DFT results

* O vacancy near the interface of orthorhombic Hf₀.₅Zr₀.₅O₂(100) on amorphous SiO₂, distance to interface 2 = 2.1 Å, in a-SiO₂, Si coordination number 2: r2SCAN meta-GGA (remark: one site in one model; not converged with the cell's size; the same calculation in HSE06 missed its lab check) E_t − E_V (+2/0, o-Hf₀.₅Zr₀.₅O₂) 0.67 eV
* interstitial H near the interface of orthorhombic Hf0.5Zr0.5O2(100) on amorphous Al2O3, 2.5 Å into the amorphous Al2O3 from interface 2, bonded to 1 O at charge +1, bonded to 2 Al at charge -1: TASK (remark: one site in one model; one charge is only metastable; the same calculation in HSE06 missed its lab check) E_t − E_V (+1/0, o-Hf₀.₅Zr₀.₅O₂) 5.67 eV